Simulation summary

Calculations on Au substituting for Ni (next to 2 Co, 3 Ni and 6 Si) in Co3Ni3Si4 in Pmm2 (1 in 12) with HSE12s yield a N(E) within ~0.4 eV of E_F of 0.230 states/eV per atom, a near-E_F spin polarization of -2.08 %, a total magnetization of the cell of 20.54 μB and a maximum local spin moment of 2.045 μB. With r²SCAN+SOC, we obtain for neutral Va(Mg) in BaMgAuAg in R3m, No. 160 (supercell of 32 atoms) a N(E) within ~0.4 eV of E_F of 0.463 states/eV per atom. Calculations on Ni substituting for Cu (site 3 of 5) in RhPt3Cu12 in P4/mmm (8.33% Ni) with hybrid DFT (HSE06) yield a N(E) within ~0.4 eV of E_F of 0.385 states/eV per atom. Calculations on neutral Va(As) in Sr2In2Bi2As in C2/m, No. 12 (supercell of 28 atoms) with r²SCAN+SOC yield a N(E) within ~0.4 eV of E_F of 0.371 states/eV per atom. With LAK, we obtain for NbAl8 in C2/m, No. 12 (intermediate defect pair) a N(E) within ~0.4 eV of E_F of 0.383 states/eV per atom. Calculations on neutral Cu(Sn) in ZrCu2Sn in P6_3/mmc, No. 194 (supercell of 32 atoms) with DFT (PBEsol) yield a N(E) within ~0.4 eV of E_F of 0.236 states/eV per atom. Calculations on neutral Va(Sc) (13-fold site) in Sc4Ir2Pt in R-3m, No. 166 (supercell of 28 atoms) with mTASK yield a N(E) within ~0.4 eV of E_F of 0.484 states/eV per atom. Calculations on Ca3Cu2Ni2As4 in P-3m1, No. 164 with BEEF-vdW yield a N(E) within ~0.4 eV of E_F of 0.386 states/eV per atom. Calculations on Fe2Co3Pt2 in C2/m, No. 12 with DFT (PBEsol) yield a N(E) within ~0.4 eV of E_F of 1.134 states/eV per atom, a near-E_F spin polarization of -40.63 %, a G_VRH of 90.72 GPa, a Young's modulus E in the Hill approximation of 240.2 GPa, a maximum local spin moment of 2.688 μB and a Hill-averaged Poisson ratio of 0.324. With DFT (PBEsol), we obtain for Sc2HfP2 in P4/mbm, No. 127 a N(E) within ~0.4 eV of E_F of 0.683 states/eV per atom. With hybrid DFT (HSE06), we obtain for a neutral Ag interstitial in Ca2AgZn5 in P21/m (32-atom cell) a N(E) within ~0.4 eV of E_F of 0.384 states/eV per atom. With r²SCAN+D3(BJ), we obtain for a neutral Ga-on-Bi antisite in BiGaSnTe in R3m (28-atom cell) a N(E) within ~0.4 eV of E_F of 0.097 states/eV per atom. With DFT (PBEsol), we obtain for ScFe5Ga7 in Imm2 (remark: doubtful: it relaxed to a cell whose proportions differ from the given one's by over 8%) a N(E) within ~0.4 eV of E_F of 0.634 states/eV per atom, a near-E_F spin polarization of -18.85 % and a maximum local spin moment of 2.168 μB. With DFT (PBEsol), we obtain for Cl(B) in Ni2B in I4/mcm, No. 140 (1 out of 8) a N(E) within ~0.4 eV of E_F of 0.607 states/eV per atom. With DFT (PBEsol), we obtain for Ti3Te in P1, No. 1 (remark: doubtful: it relaxed to a cell whose proportions differ from the given one's by over 8%) a N(E) within ~0.4 eV of E_F of 0.907 states/eV per atom. Calculations on Ir(Co) in FeCoNi2B2 in Cm, No. 8 (1 out of 6) with hybrid DFT (HSE06) yield a N(E) within ~0.4 eV of E_F of 0.242 states/eV per atom, a near-E_F spin polarization of -6.85 % and a maximum local spin moment of 3.230 μB. Calculations on neutral Va(S) (next to 2 Cr and 1 Ta) in Ta2CrS6 in C2/m, No. 12 (supercell of 36 atoms) with r²SCAN+rVV10 yield a N(E) within ~0.4 eV of E_F of 0.223 states/eV per atom, a near-E_F spin polarization of -16.96 %, a total magnetization of the cell of 11.32 μB and a maximum local spin moment of 3.026 μB. With r²SCAN+rVV10, we obtain for Li(Al) (next to 7 Al and 5 Mn) in gamma2-Mn5Al8 (1 out of 16) a N(E) within ~0.4 eV of E_F of 0.472 states/eV per atom, a near-E_F spin polarization of -27.63 %, a total magnetization of the cell of 28.95 μB and a maximum local spin moment of 3.358 μB. Calculations on LaRu2Ga2B in P4/mmm, No. 123 with MS-B86bl yield a N(E) within ~0.4 eV of E_F of 0.330 states/eV per atom. With DFT (r2SCAN), we obtain for neutral Hf(Ta) in HfTa2Nb3N6 in P-6m2, No. 187 (supercell of 48 atoms) a N(E) within ~0.4 eV of E_F of 0.220 states/eV per atom. With DFT (LDA), we obtain for neutral Va(Sc) (next to 2 P, 1 S and 3 Sb) in Sc4Sb2PS in P2/m, No. 10 (supercell of 32 atoms) a N(E) within ~0.4 eV of E_F of 0.362 states/eV per atom. With r²SCAN+SOC, we obtain for a neutral Ba vacancy in BaCaGa2Si2 in P63/mmc (36-atom cell) a N(E) within ~0.4 eV of E_F of 0.326 states/eV per atom. With hybrid DFT (HSE06), we obtain for Cd substituting for Ag in BaSrPdAg in F-43m (1 in 8) a N(E) within ~0.4 eV of E_F of 0.499 states/eV per atom. With DFT (r2SCAN), we obtain for Y4Au3Zn in P4/mmm, No. 123 a N(E) within ~0.4 eV of E_F of 0.593 states/eV per atom. Calculations on neutral Va(Te) (site 3 of 3) in Hf2Pt2Se5Te3 in Pm, No. 6 (supercell of 24 atoms) with HSE06+D3(BJ) yield a N(E) within ~0.4 eV of E_F of 0.164 states/eV per atom. With DFT (PBEsol), we obtain for neutral Va(Mg) in CaMgIn in Pnma, No. 62 (supercell of 24 atoms) a N(E) within ~0.4 eV of E_F of 0.644 states/eV per atom. With DFT (PBEsol), we obtain for Sc2SbS in R3m, No. 160 a N(E) within ~0.4 eV of E_F of 0.672 states/eV per atom. With DFT (PBEsol), we obtain for neutral Va(Pd) in Pt5Pd2Zn in C2/m, No. 12 (supercell of 32 atoms) a N(E) within ~0.4 eV of E_F of 0.990 states/eV per atom. With DFT (PBEsol), we obtain for Ba3Au8Sn3 in P-1, No. 2 a N(E) within ~0.4 eV of E_F of 0.410 states/eV per atom. With DFT (r2SCAN), we obtain for a neutral Mg-on-Ag antisite in MgAgSn in F-43m (24-atom cell) a N(E) within ~0.4 eV of E_F of 0.318 states/eV per atom. Calculations on WNbCo3Al3 in P4mm, No. 99 with MS1 (remark: doubtful: a missing or small moment may come from starting with too little spin, or none) yield a N(E) within ~0.4 eV of E_F of 0.782 states/eV per atom. Calculations on Y2FeIr4P3 in C222, No. 21 with DFT (PBEsol) yield a N(E) within ~0.4 eV of E_F of 0.381 states/eV per atom, a near-E_F spin polarization of 7.62 % and a maximum local spin moment of 2.229 μB.